Computed values

| compound | space group | system | functional | remark | result |
|---|---|---|---|---|---|
| thermal-mode ALD Mo on Mo(110) (precursor: MoI4, co-reactant: Al(CH3)3) | - | doses: 10 Pa for 2 s then 100 Pa for 10 s, with 5 s purges | a mean-field microkinetic model on rev-vdW-DF2 (worse than guessing on published processes) | this model missed its lab check; saturation is unsure, as dense layers rebuild the surface; no growth of Mo, with solid C favoured; that may be false, as this functional puts deposition too far uphill | net Mo gain per ALD cycle at a substrate temperature of 100 °C 0.00 atoms/nm²; net Mo gain per ALD cycle at a substrate temperature of 200 °C 0.00 atoms/nm²; net Mo gain per ALD cycle at a substrate temperature of 300 °C 0.00 atoms/nm² |
| the gas-phase ligand exchange Ru(EtCp)2 + Al(CH3)3 → Ru(EtCp)(CH3) + Al(EtCp)(CH3)2 | - | - | r2SCAN-D4//ωB97X-D3(BJ) | not checked against measurements | ΔHr(T = 298 K) 290.9 kJ mol⁻¹ |
| an adlayer of dmap on Al-terminated θ-CuAl2(001) | - | 1.83 nm² cell, dmap: 1-dimethylamino-2-propoxide | rev-vdW-DF2 | lies above a mixture of thinner and denser layers in rev-vdW-DF2 | Φ(θ = 3.3 nm⁻²) 2.36 eV; mean Bader partial charge summed over each adsorbate, at 3.3 adsorbates per square nanometer -0.98 e |
| amorphous TiO2 with 4.1 OH per nm² | - | reaction O-H* + MoCp2H2 → O-MoH2(C5H5)* + CpH (MoCp2H2 = bis(cyclopentadienyl)dihydridomolybdenum), 1.46 nm² cell | rev-vdW-DF2//r2SCAN+rVV10 | not checked against measurements; one patch of a glass that a learned potential made | energy of the adsorbed products relative to the separated reactants 0.13 eV; overall reaction energy, separated reactants to separated products 0.59 eV; ΔE_rxn (separated reactants → separated products, surface annealed) 0.38 eV; E_des of the gaseous product 0.46 eV |
| amorphous In-Ga-O with In:Ga = 1:2 | - | Ga atom (neighbours O at 1.85, 1.89, 2.04 and 2.08 Å; H at 1.63 Å; nearest metal Ga at 3.00 Å; 1.63 Å from the defect) at an O vacancy holding one H (charge -1; as H on metal; the missing O was bonded to 2 In and 2 Ga; nearest metals Ga at 1.9 Å, Ga at 2.4 Å, In at 2.5 Å, In at 2.6 Å and In at 2.7 Å) | r2SCAN | such values missed their lab check; a learned potential made the glass; metals trap two of the electrons, and in HSE06 such forms are almost never as stable as charge +1 | ⁷¹Ga QCC (C_Q) -20.2 MHz; EFG asymmetry parameter η 0.44 |
| decomposition of MoOCl4* to MoOCl3* + Cl* over silicon-terminated tetragonal MoSi2(112) with preadsorbed oxygen (12.1 atoms/nm²) | - | periodic surface cell of 1.24 square nanometres | harmonic transition-state theory on optB88-vdW//rev-vdW-DF2 | the same calculation in rev-vdW-DF2 missed its lab check on clean surfaces' barriers; the layer has a lower arrangement that the search missed; the surface itself rearranges; may include a further rebuilding of the surface; any barrier to entering the layer is left out | decadic logarithm of the reactive sticking coefficient at 300 °C in the absence of blocking by the layer 0.0 |
| one Ge atom dissolved in the fluorosilicate dielectric (SiOF) with 7% F | - | EF = E_CBM − Eg/2 | r2SCAN | not checked against measurements; the glass is a bond-switching model; no lower charge was tried | ground-state charge state 1 e |
| fragmentation of an isolated C4H2 molecule into CHCC⁻ and CH upon electron attachment | - | parent molecule: butadiyne | ωB97M-V//ωB97X-D3(BJ) | not checked against measurements; a ground state's spin is unsure | thermochemical threshold Eth(0 K) 6.78 eV |
| Si3N4(0001) (β phase, clean surface) | - | band of the rock of CH3 bonded to C (mixed with the C-C stretch of CH3 bonded to C; the 3rd highest in wavenumber of 4 such; 5 modes per cell) at the reacting site after the step Hf(NEtMe)4 → Hf(NEtMe)3* + NEtMe*, slab model with a cell area of 1.5 nm² | rev-vdW-DF2 | not checked against measurements; the product may have lower forms | IR band intensity per simulation cell (electric field along the surface normal) 18 km/mol |
| amorphous In-Zn-O with In:Zn = 1:1 | - | In atom (with a share of the trapped electrons; neighbours O at 2.13, 2.18, 2.21, 2.22 and 2.62 Å; nearest metal In at 2.93 Å; 2.56 Å from the defect) at interstitial H (charge -1; as a hydroxyl; nearest metals Zn at 2.5 Å, In at 2.6 Å, In at 2.7 Å, Zn at 2.8 Å and In at 2.8 Å) | r2SCAN | not checked against measurements; a learned potential made the glass; it may ionize in a larger cell; metals trap two of the electrons, and in HSE06 such forms are almost never as stable as charge +1; includes a lasting rearrangement of the glass; without the cell's charged background, about 0.2 eV higher per unit of positive charge; with the core hole its sign may differ | initial-state chemical shift of the In 1s binding energy from its mean in the defect-free film 0.19 eV; In 1s binding energy shift in the initial-state approximation, relative to the same atom without the defect 0.39 eV |
| amorphous In-Ga-O with In:Ga = 1:1 | - | Ga atom (bonded to 5 O; 3.88 Å from the defect) at an O vacancy (charge +2; the missing O was bonded to 1 In and 2 Ga; nearest metals Ga at 1.8 Å, In at 2.3 Å, Ga at 2.7 Å, Ga at 2.8 Å and In at 3.2 Å) | LAK on r2SCAN geometries | such values missed their lab check; a learned potential made the glass; includes a lasting rearrangement of the glass | ⁷¹Ga QCC (C_Q) -10.8 MHz |
| amorphous 3:1:2 indium-gallium-zinc oxide | - | 13 O atoms (those within 4 Å of the defect) at an O vacancy holding one H (charge +1; as H on metal; the missing O was bonded to 2 In, 1 Ga and 1 Zn; nearest metals In at 2.0 Å, In at 2.2 Å, Ga at 2.3 Å, Zn at 2.9 Å and Ga at 3.3 Å) | r2SCAN | not checked against measurements; a learned potential made the glass; without the cell's charged background, about 0.2 eV higher per unit of positive charge | mean initial-state chemical shift in O 1s binding energy with respect to the same sites in the defect-free host -0.20 eV |
| amorphous 1:1:2 indium-gallium-zinc oxide | - | Zn atom (bonded to 5 O; 3.92 Å from the defect) at an O vacancy holding one H (charge +1; as H on metal; the missing O was bonded to 2 In and 2 Zn; nearest metals In at 1.9 Å, Zn at 2.5 Å, In at 2.6 Å, Zn at 3.0 Å and Zn at 3.4 Å) | r2SCAN | such values missed their lab check; a learned potential made the glass | ⁶⁷Zn quadrupolar coupling constant C_Q -15.8 MHz; EFG asymmetry parameter η 0.80 |
| amorphous SiO2 with 4.1 OH per nm² | - | reaction Mo(CO)6 → Mo(CO)5* + CO at a full inhibitor layer of bis(dimethylamino)dimethylsilane (bound by SiMe2(NMe2)2 + H* → SiC4H12N* + C2H7N; 2.1 per nm²), less one molecule per cell,, 1.45 nm² cell | r2SCAN+rVV10 | one patch of a glass that a learned potential made; the reference layer relaxed to a lower form; the slab has a lower form | net Bader charge of the reacting O atom at the TS -1.68 e; net Bader charge of the reacting Mo atom at the TS 1.43 e; net Bader charge of the reacting C atom at the TS 1.18 e |
| a free-standing (0001) film of 2 cation layers cut from hexagonal (P-3m1) La2O3 | - | indexed on a 3.9 × 3.9 × 6.1 Å cell, bare | HSE06 on r2SCAN+rVV10 geometries | not checked against measurements; the k-mesh can miss a band edge | average ionization potential of the two surfaces 6.46 eV; mean of the top- and bottom-surface EAs 1.35 eV; calculated energy band gap (counting any surface states) 5.1 eV |
| F_O defect in a-In-Ga-Zn-O with a cation ratio of In:Ga:Zn = 4:1:1 | - | O site whose first shell was In at 2.13, 2.18, 2.26 and 2.32 Å, electron chemical potential at the CBM, atomic chemical potentials set by ½F2 and ½O2 | r2SCAN | a learned potential made the glass; not checked against measurements; one site in one model; may include the glass's own relaxation | energy of formation for charge state +1 -1.29 eV |
| Ru_Al at the Σ3 (111)[1-10] STGB in CsCl-type NiAl | - | 1 solute atom per 0.57 nm² | r2SCAN | not checked against measurements | Rice-Wang embrittlement energy per solute atom, signed negative for embrittlers and positive for cohesion enhancers, solute at its lowest-energy site on either fracture surface -0.20 eV; solute-induced change in work of separation, with the solute at its most stable site on either fracture surface -0.06 J/m²; energy to transfer the solute from a substitutional site in bulk NiAl to its most stable site on either fracture surface -0.82 eV |
| isolated slab with 3 metal-atom layers built from bulk ferroelectric Pca21 Hf0.5Zr0.5O2 in the (110) orientation | - | Ps along c, interleaved Hf and Zr atomic layers, nothing adsorbed | r2SCAN+rVV10 | this method missed its lab check; it may have no barrier to the lower form; only metastable | deviation of the cation interplanar spacing d_1,2 from its bulk value (planes indexed from the higher-vacuum-level surface) -3.0 %; deviation of the cation interplanar spacing d_2,3 from its bulk value (planes indexed from the higher-vacuum-level surface) -11.0 % |
| Si32P4O74 model of phosphosilicate glass with one phosphorus atom per eight silicon atoms | - | one CH4 molecule, most stable location in one simulation box, center-to-nearest-atom distance in undisturbed glass: 3.07 Å, shortest contact: H···O 2.73 Å | r2SCAN+rVV10 | not checked against measurements; the glass is a bond-switching model | dissolution energy (referenced to the free gas, negative if favorable) -0.32 eV; zero-point energy (ZPE) contribution to the energy of solution 0.05 eV |
| clean W(110) | - | dicarbonyl(methylcyclopentadienyl)(nitrosyl)molybdenum adsorbed on a full inhibitor layer of aniline (bound by aniline → C6H6N* + ½ H2; 2.0 per nm²), less one molecule per cell,, 1.48 nm² periodic slab model | r2SCAN+rVV10 | the adsorbed molecule has taken so much charge that it has all but reacted | shortest oxygen–tungsten distance, from the molecule to the surface 2.08 Å; shortest nitrogen–tungsten distance, from the molecule to the surface 2.09 Å; shortest carbon–tungsten distance, from the molecule to the surface 2.13 Å; height of the precursor Mo atom above the topmost heavy atom of the undisturbed layer 0.0 Å; adsorbate net charge from Bader analysis -3.41 e |
| gaseous MoCl3(PMe3)2 | - | name: trichlorobis(trimethylphosphine)molybdenum | ωB97M-V//ωB97X-D3(BJ) | - | Mo 4d contribution to the orbital occupied by the extra electron at the optimized anion geometry 72 %; C 2p contribution to the orbital occupied by the extra electron at the optimized anion geometry 7 %; Cl 3p contribution to the orbital occupied by the extra electron at the optimized anion geometry 6 %; P 3p contribution to the orbital occupied by the extra electron at the optimized anion geometry 5 %; fraction of the relaxed anion's excess-electron orbital outside the occupied free-atom shells 5 %; rms radius of the added electron's orbital at the anion equilibrium geometry 1.8 Å |
| polar orthorhombic (space group No. 29) ZrO2 with Sn on 3.12% of cation sites and uncompensated V_O on 1.56% of the O sublattice | - | fully relaxed, one Zr31SnO63 SQS, uniform switching through the tetragonal P4_2/nmc structure | r2SCAN | not checked against measurements | ferroelectric switching barrier 38.1 meV per formula unit; energy of the switched state referenced to the as-built state, dopants staying on the same sites 27.1 meV per formula unit; ½ΔP on switching, c-axis component 46.2 μC cm⁻² |
| H_fcc/Ru(0001) at θ_H = 1 | - | N atom (in C3H2CoNO4; bonded to H, O and Co, and to Ru of the surface) of reacted Co(CO)3(NO) (turned into C3HCoNO4 (with H from the slab, on H and Ru)), adsorbed at a surface density of 0.99 × 10¹⁴ per cm² | r2SCAN+rVV10 | other products may be lower | d_N-H 1.02 Å; d_N-O 1.41 Å; d_N-Co 1.92 Å; d(N–Ru_surf) 2.08 Å; height h above the top non-H atom of the adsorbate-free slab 2.0 Å |
| titanium(III) nitride (TiN) | Fm-3m | vacancy-assisted Ru migration, substitutional on the N site, paired with V_N | r2SCAN | not checked against measurements | Eb(solute–vacancy), with Eb > 0 for attraction 0.09 eV |